Simulation summary

According to GFN1-xTB (tight binding), hcp titanium (remark: without LO-TO splitting) has a highest Γ-point phonon frequency of 303 cm⁻¹.
At the r²SCAN level, Zn2MgWO6 (I4/m) shows a lowest ω_opt(Γ) (< 0 if imaginary) of -280.6 cm⁻¹.
According to PBEsol, a 2D sheet of Hf1 Pt1 Se3 Te1 (remark: doubtful) has a near-Fermi-level density of states (DOS, window half-width ≈ 0.2 eV) of 0.160 states/eV per atom.
At the PBEsol level, Al2 Ga1 In3 Sb6 (P-4m2) (-2% biaxial strain in the (001) plane) shows a mean biaxial stress (tension positive) of -1.470 GPa.
At the LDA level, Al3 As2 In1 P2 (Pm) shows a CBM effective mass of 0.33 m₀.
According to PET-OMAD-S+D3(BJ) (machine-learned potential), Hf3 S1 Se5 (P3m1) (at 1 GPa) has a volume of 21.6 A^3/atom.
At the PBEsol level, Mg1 N4 Si2 Zn1 (P21) shows a hole effective mass mh* harmonically averaged over directions of 1.290 m₀.
Measurements on GeO2 (amorphous) at ambient pressure find a density of 3.655 g/cm³ (initial bulk density of shock-wave sample). According to r²SCAN, β-quartz germanium(IV) oxide (at 4 GPa) has a lattice parameter a of 5.271 angstrom, a c-axis lattice parameter of 5.901 angstrom, a density ρ of 3.671 g/cc, a mean nearest-neighbor separation of 1.720 angstrom and a mean distance d_avg of the 4 nearest atoms from the Ge site of 1.720 angstrom.
According to PBE, F1 Ge2 N1 (Pmn21) has a hole effective mass mh* harmonically averaged over directions of 0.717 m₀.
At the LDA level, PbGeCSi (R3m) (remark: doubtful: it includes the strain energy of another functional's geometry) shows an E_f of 0.29 eV per atom.
Experimentally, SiC (4-layer polytype, P63mc) has a density of 3.21 g/cm³ (ceramic, sintered, mixed 4H/6H, powder with 0.6 wt% O). At the PBE level, carborundum (SiC) (P3m1) shows a density ρ of 3.052 g/cc, a mean nearest-neighbor separation of 1.807 angstrom, a lattice parameter a of 3.099 angstrom, a c-axis lattice parameter of 7.869 angstrom and a mean distance d_avg of the 4 nearest atoms from the C site of 1.857 angstrom.
According to PET-OMat-S (machine-learned potential), ordered Sn0.25Si0.75 (P3m1) has a volume of 23.9 A^3/atom.
At the r²SCAN level, Cl2 F3 Na5 (R-3m) (at 3 GPa) shows a CBM effective mass of 0.53 m₀.
According to PBEsol, zirconium orthogermanate (ZrGeO4) (I-4m2) has a second-order elastic constant C33 of 259.4 GPa, a second-order elastic constant C44 of 38.73 GPa, a Hill-averaged Poisson ratio of 0.362, a longitudinal acoustic velocity (polycrystalline average) of 7.068 km s⁻¹, a transverse elastic wave velocity in the polycrystal of 3.285 km s⁻¹ and a Debye temperature derived from elastic moduli of 475.1 K.
At the PBE level, lutetium orthoniobate (LuNbO4) (P-4m2) shows an E_f of -2.92 eV per atom.
At the PBEsol level, SnSi2 (Cm) shows a density ρ of 3.969 g/cc, a mean nearest-neighbor separation of 2.426 angstrom, a lattice parameter a of 7.099 angstrom, a b of 12.30 angstrom, a c-axis lattice parameter of 7.108 angstrom and a conventional unit-cell parameter β of 109.4 °.